First-principles data

Experiment gives TlInSe2 (I4/mcm) a density of 7.18 g/cm³ (tetragonal, single crystal, 293 K). At the r2SCAN+rVV10 level, TlSe-type thallium indium selenide shows a density of 7.11 g/cc and an E$_{coh}$ of 3.27 eV atom⁻¹.
According to r2SCAN+D4, P2SeS in Ama2 has a density of 2.17 g/cc and an energy relative to competing phases of 48 meV per atom.
At the DFT-r2SCAN level, F6 Hf1 V1 in Fm$\bar{3}$m shows a density of 4.25 g/cc, an energy relative to competing phases of 0 meV per atom and an E$_{coh}$ of 5.73 eV atom⁻¹.
According to r2SCAN+rVV10, LuBi2O4I in P4/mmm has a density of 9.11 g/cc, an energy relative to competing phases of -41 meV per atom and an E$_{coh}$ of 4.94 eV atom⁻¹.
At the DFT-r2SCAN level, Ca1 Ir2 P2 in P3$_2$21 shows a density of 9.06 g/cc, an energy relative to competing phases of -28 meV per atom and an E$_{coh}$ of 5.65 eV atom⁻¹.
According to rev-vdW-DF2, LaBiTe3 in R3m has a density of 6.62 g/cc and an energy relative to competing phases of 106 meV per atom.
At the DFT-r2SCAN level, Cr3 K1 S3 in P6$_3$/m shows a density of 3.33 g/cc, an energy relative to competing phases of 9 meV per atom and an E$_{coh}$ of 3.86 eV atom⁻¹.
According to r2SCAN+rVV10, Cl1 N15 O49 Zn8 in R3 has a density of 3.01 g/cc, an energy relative to competing phases of 34 meV per atom and an E$_{coh}$ of 3.69 eV atom⁻¹.
According to r2SCAN+U, Cs3 Ni1 O4 in P$\bar{1}$ has a density of 4.79 g/cc and an energy relative to competing phases of 34 meV per atom.
At the DFT-r2SCAN level, Ca1 La1 O4 Y1 in Cmc2$_1$ shows a density of 5.31 g/cc and an E$_{coh}$ of 6.65 eV atom⁻¹.
According to DFT-r2SCAN, ordered W$_{0.75}$Mo$_{0.25}$O$_2$ in P3m1 has a density of 9.60 g/cc, an energy relative to competing phases of 59 meV per atom, an E$_{coh}$ of 6.40 eV atom⁻¹ and a DOS at E$_F$ of 0.21 per eV per atom.
According to r2SCAN+rVV10, Br5 Ir1 S1 in P$\bar{1}$ has a density of 5.12 g/cc and an E$_{coh}$ of 2.84 eV atom⁻¹.
According to r2SCAN+D4, Bi1 Cl2 S2 Sb1 in Pmc2$_1$ has a density of 5.00 g/cc and an energy relative to competing phases of 30 meV per atom.
According to r2SCAN+U+rVV10, Br5 Cs2 Mn1 in I4mm has a density of 4.00 g/cc and an energy relative to competing phases of 43 meV per atom.
At the DFT-PBE level, Au1 Na1 S1 in P4$_2$/ncm shows a density of 5.82 g/cc, an energy relative to competing phases of 25 meV per atom and an E$_{coh}$ of 3.06 eV atom⁻¹.
According to r2SCAN+rVV10, Bi1 Cl3 Cs4 Mg1 in P4/nmm has a density of 3.93 g/cc, an energy relative to competing phases of 36 meV per atom and an E$_{coh}$ of 3.01 eV atom⁻¹.
At the DFT-r2SCAN level, Zn2PN3 in Cmc21 shows a density of 5.40 g/cc, an energy relative to competing phases of -202 meV per atom and an E$_{coh}$ of 4.00 eV atom⁻¹.
At the DFT-r2SCAN level, TlSbO3 in Fd-3m shows a density of 8.32 g/cc, an energy relative to competing phases of 74 meV per atom and an E$_{coh}$ of 3.95 eV atom⁻¹.
At the DFT-r2SCAN level, Mg2 Pd1 Ru3 Sn2 in P$\bar{4}$m2 shows a density of 9.19 g/cc, an E$_{coh}$ of 4.41 eV atom⁻¹ and a DOS at E$_F$ of 0.549 per eV per atom.
When BAs (F-43m) is measured, the density is 5.22 g/cm³. According to DFT-r2SCAN, zincblende boron monoarsenide has a density of 5.20 g/cc, an energy relative to competing phases of 19 meV per atom and an E$_{coh}$ of 4.63 eV atom⁻¹.
According to r2SCAN+U, CrTiTaO6 in P42nm has a density of 6.48 g/cc and an energy relative to competing phases of -1 meV per atom.
At the DFT-r2SCAN level, Hf1 Rb2 S3 in C2/m shows a density of 4.52 g/cc, an energy relative to competing phases of 76 meV per atom and an E$_{coh}$ of 4.45 eV atom⁻¹.
According to r2SCANh, Li1 Lu5 O12 Ti2 in P$\bar{1}$ has a density of 8.49 g/cc and an energy relative to competing phases of 53 meV per atom.
At the r2SCAN+U level, K4 Ni3 O7 in C2 shows a density of 3.21 g/cc.